Simulation summary

one F-for-Al substitution 2.9 Å deep in NiAl(100) with Al termination, relaxed F position: off-site / r2SCAN+rVV10 on rescaled rev-vdW-DF2 geometries (remark: the same calculation in rev-vdW-DF2 missed its lab check on pure metals) / ΔE_seg (this site minus the equivalent site at 5.7 Å depth): -0.96 eV
cubic Pt (platinum) (Fm-3m), Si substituting for Pt at an intrinsic stacking fault (ISF) on (111) / PBEsol on r2SCAN geometries (remark: not checked against measurements; a lower structure may be missing) / segregation energy at the site closest to the fault plane (negative = bound): 0.144 eV
single Ir-for-Si substitution 2.6 Å under the mixed Si–Ti termination of Ti5Si3(0001) / r2SCAN+rVV10 on rescaled rev-vdW-DF2 geometries (remark: the same calculation in rev-vdW-DF2 missed its lab check on pure metals; the slab may have a lower magnetic state; not fully relaxed; reference state: run without spin, though it may be magnetic) / ΔE_seg (this site minus the equivalent site at 5.1 Å depth): -0.39 eV
substitutional Ni atom in the top layer of Mo(100) / rev-vdW-DF2 (remark: this method missed its lab check on pure metals; reference state: run without spin, though it may be magnetic) / ΔE_seg (this site minus the equivalent site at 4.6 Å depth): -1.68 eV
Hf_Si in ScSi(010) (Sc-terminated, site depth 0.4 Å), axes c < a < b / r2SCAN+rVV10 on rescaled rev-vdW-DF2 geometries (remark: the same calculation in rev-vdW-DF2 missed its lab check on pure metals; run without spin, though it may be magnetic; reference state: run without spin, though it may be magnetic) / ΔE_seg (this site minus the equivalent site at 5.4 Å depth): -0.50 eV
Al in place of one N atom in the top plane of the TiN(100) surface, Al relaxes off the site / rev-vdW-DF2 (remark: this method missed its lab check on pure metals; reference state: run without spin, though it may be magnetic) / ΔE_seg (this site minus the equivalent site at 4.3 Å depth): -5.22 eV
Au (Fm-3m), Ca on Au's site at the coherent twin boundary on (111) / RPBE on rescaled r2SCAN geometries (VASP) (remark: not checked against measurements) / segregation energy at the site closest to the fault plane (negative = bound): -0.026 eV / segregation energy at the lowest-energy site near the fault (negative = bound): -0.023 eV
hexagonal GaN (gallium nitride) (P63mc), manganese at a substitutional gallium site at the extrinsic stacking fault on the (0001) plane, in the q = -1 charge state / HSE06 on r2SCAN geometries (remark: not checked against measurements) / dopant segregation energy at the site closest to the fault plane, taken from the side of the polar fault with the lower dopant energy, negative values meaning segregation is favored: 0.177 eV / dopant segregation energy at the most favorable site near the fault, taken from the side of the polar fault with the lower dopant energy, negative values meaning segregation is favored: 0.003 eV